Computed values

According to r2SCAN meta-GGA, VGa₂NaO₆ (C2/c, No. 15) has a mean electron mass of 2.80 electron masses.

According to r2SCAN+rVV10, C10H18N2O7 (Pc) has a mean electron mass of 16.00 electron masses.

According to r2SCAN meta-GGA, AlBeY₂BO₇ (P2₁, No. 4) has a mean electron mass of 1.00 electron masses.

According to r2SCAN+rVV10, AlGaK₂Se₄ (I4̄, No. 82) has a mean electron mass of 0.31 electron masses.

According to r2SCAN+U, TlUP₂O₈ (P3̄m1, No. 164) has a mean electron mass of 4.20 electron masses.

According to r2SCAN meta-GGA, IrCa₂H₅ (I4mm, No. 107) has a mean electron mass of 0.65 electron masses.

At the r2SCAN meta-GGA level, CdPbCs₂F₆ (Fm3̄m, No. 225) shows a mean electron mass of 0.77 electron masses.

At the r2SCAN+rVV10 level, MgBa₂S₂Br₂ (I4/mmm, No. 139) shows a mean electron mass of 0.78 electron masses.